compound, symmetry, case, theory, remark, result
MgF2, P42/mnm, "rutile-type structure, in tension along [100], other stresses relaxed", r²SCAN, -, stored elastic energy at 15% elongation 60.1 meV per atom; stored elastic energy at 17.5% elongation 80.5 meV per atom; stored elastic energy at 20% elongation 102.8 meV per atom; stored elastic energy at 22.5% elongation 126.4 meV per atom; stored elastic energy at 25% elongation 150.7 meV per atom; stored elastic energy at 27.5% elongation 175.1 meV per atom
TiN, Fm-3m, "in shear on (111) along [11-2], other stresses relaxed", r²SCAN, -, E_strain at shear strain γ = 1.4% 1.3 meV per atom; E_strain at shear strain γ = 3.5% 8.0 meV per atom; E_strain at shear strain γ = 7% 31.6 meV per atom; E_strain at shear strain γ = 10.5% 70.2 meV per atom; E_strain at shear strain γ = 14% 122.7 meV per atom
TiO2, I41/amd, "anatase structure, in tension along [110], other stresses relaxed", r²SCAN, past the first instability in r2SCAN, stored elastic energy at 22.5% elongation 287.5 meV per atom; stored elastic energy at 25% elongation 346.6 meV per atom; stored elastic energy at 27.5% elongation 408.8 meV per atom; stored elastic energy at 30% elongation 473.6 meV per atom; stored elastic energy at 32.5% elongation 540.4 meV per atom; stored elastic energy at 35% elongation 608.7 meV per atom
Ni3Si, Pm-3m, "L12 structure, in tension along [100], other stresses relaxed", r²SCAN, "run without spin, though a magnetic state lies lower at the highest stress", stored elastic energy at 1% elongation 0.9 meV per atom; stored elastic energy at 2.5% elongation 4.8 meV per atom
W, Im-3m, "ordered alloy with arsenic at a site fraction x = 1/16 on the tungsten sublattice, neutral W15As cell of symmetry Pm-3m, in tension along [100], other stresses relaxed", r²SCAN, -, stored elastic energy at 14.2% elongation 223.2 meV per atom; stored elastic energy at 15% elongation 241.7 meV per atom; stored elastic energy at 16.2% elongation 269.7 meV per atom; stored elastic energy at 17.5% elongation 296.3 meV per atom
CdS, P63mc, "wurtzite structure, in shear on (10-10) along [-12-10], other stresses relaxed", r²SCAN, -, E_strain at shear strain γ = 1.4% 0.3 meV per atom; E_strain at shear strain γ = 3.5% 1.6 meV per atom; E_strain at shear strain γ = 7% 6.2 meV per atom; E_strain at shear strain γ = 10.5% 13.7 meV per atom; E_strain at shear strain γ = 14% 23.8 meV per atom; E_strain at shear strain γ = 17.5% 35.8 meV per atom
NbSi2, P6222, "C40 structure, in tension along [2-1-10], other stresses relaxed", r²SCAN, -, stored elastic energy at 1% elongation 1.5 meV per atom; stored elastic energy at 2.5% elongation 9.2 meV per atom; stored elastic energy at 5% elongation 34.6 meV per atom; stored elastic energy at 7.5% elongation 72.9 meV per atom; stored elastic energy at 10% elongation 121.3 meV per atom; stored elastic energy at 12.5% elongation 177.0 meV per atom
NiGe, Pnma, "MnP-type structure, axes b < a < c, in shear on (101) along [010], other stresses relaxed", r²SCAN, -, E_strain at shear strain γ = 1.4% 0.8 meV per atom; E_strain at shear strain γ = 3.5% 4.9 meV per atom; E_strain at shear strain γ = 7% 19.0 meV per atom; E_strain at shear strain γ = 8.8% 28.6 meV per atom; E_strain at shear strain γ = 10.5% 38.4 meV per atom
PtAl2, Fm-3m, "fluorite-type structure, in tension along [210], other stresses relaxed", r²SCAN, past the first instability in r2SCAN, stored elastic energy at 25% elongation 320.7 meV per atom; stored elastic energy at 27.5% elongation 379.9 meV per atom; stored elastic energy at 30% elongation 441.2 meV per atom; stored elastic energy at 32.5% elongation 503.4 meV per atom; stored elastic energy at 35% elongation 565.4 meV per atom; stored elastic energy at 37.5% elongation 625.3 meV per atom
HfC, Fm-3m, "in tension along [111], other stresses relaxed", r²SCAN, past the first instability in r2SCAN, stored elastic energy at 17.5% elongation 480.0 meV per atom; stored elastic energy at 20% elongation 608.9 meV per atom; stored elastic energy at 22.5% elongation 746.6 meV per atom; stored elastic energy at 25% elongation 891.0 meV per atom; stored elastic energy at 27.5% elongation 1040.7 meV per atom; stored elastic energy at 30% elongation 1194.0 meV per atom
SnS2, P-3m1, "1T polytype, in shear on (0001) along [2-1-10], other stresses relaxed", r2SCAN+rVV10, "the indices depend on the axes' setting, which may be turned 180° about c from the usual one", E_strain at shear strain γ = 1.4% 0.1 meV per atom; E_strain at shear strain γ = 3.5% 0.8 meV per atom; E_strain at shear strain γ = 5.2% 1.7 meV per atom; E_strain at shear strain γ = 6.1% 2.2 meV per atom; E_strain at shear strain γ = 7% 2.7 meV per atom; E_strain at shear strain γ = 7.8% 3.2 meV per atom